Computed values

* densified amorphous SiO2, one triplet O2 molecule: r2SCAN on r2SCAN+rVV10 geometries (remark: not checked against measurements; the glass is a bond-switching model; the search can miss sites where the gas takes an electron or reacts) dissolution energy at the most favourable site (referenced to the free gas, negative for binding, 5-cell median) 0.13 eV
* organosilicate glass (SiCOH) with CH3/Si = 2/3 (Si27C18O45H54 model), one CO2 molecule: rev-vdW-DF2 on r2SCAN+rVV10 geometries (remark: not checked against measurements; the glass is a bond-switching model) dissolution energy at the most favourable site (referenced to the free gas, negative for binding, 5-cell median) -0.28 eV
* amorphous SiO2 with one OH group to six Si (modelled as Si36O75H6), one Xe atom: r2SCAN on r2SCAN+rVV10 geometries (remark: not checked against measurements; the glass is a bond-switching model) dissolution energy at the most favourable site (referenced to the free gas, negative for binding, 5-cell median) 0.05 eV
* Si32C16O48H32 model of organosilicate glass (SiCOH) in which one bridge in four is CH2, one NO molecule: rev-vdW-DF2 on r2SCAN+rVV10 geometries (remark: not checked against measurements; the glass is a bond-switching model; the search can miss sites where the gas takes an electron or reacts; in some cells a lower site may be missing) dissolution energy at the most favourable site (referenced to the free gas, negative for binding, 5-cell median) -0.29 eV
* P2O5-SiO2 glass with an atomic ratio Si:P of 8:1 (model composition Si32P4O74), one CO molecule: PBE0-D3(BJ) on r2SCAN+rVV10 geometries (remark: not checked against measurements; the glass is a bond-switching model) dissolution energy at the most favourable site (referenced to the free gas, negative for binding, 5-cell median) -0.30 eV